First-principles data

gaseous Zr(tBu)(OMe)3⁻, doublet, anion of: (tert-butyl)trimethoxozirconium by ωB97X-D3(BJ) (remark: the ion is at best metastable) → Hirshfeld charge on Zr 0.48 e, net charge on the tert-butyl ligand from Hirshfeld population analysis -0.41 e, Hirshfeld charge summed over the atoms of a single methoxo ligand -0.36 e, net Hirshfeld spin population at the Zr site 0.79, tert-butyl ligand spin population (Hirshfeld) 0.06, minimum spin population on one MeO ligand (Hirshfeld) 0.03
gaseous Zr(SiMe3)(OMe)3⁺, doublet, cation of: trimethoxo(trimethylsilyl)zirconium by ωB97X-D3(BJ) → Hirshfeld charge on Zr 0.86 e, trimethylsilyl ligand Hirshfeld charge 0.49 e, Hirshfeld charge summed over the atoms of a single methoxo ligand -0.12 e, net Hirshfeld spin population at the Zr site 0.37, Hirshfeld spin population on the trimethylsilyl ligand 0.63, integrated Hirshfeld spin density on each methoxo ligand 0
gaseous ZrCl3(dmae), name: trichloro(2-dimethylaminoethoxo)zirconium by ωB97X-D3(BJ) → Hirshfeld charge on Zr 0.61 e, minimum Hirshfeld charge on a single Cl atom -0.23 e, maximum Hirshfeld atomic charge q<sub>max</sub>(Cl) -0.21 e, Hirshfeld charge on the 2-dimethylaminoethoxo ligand 0.05 e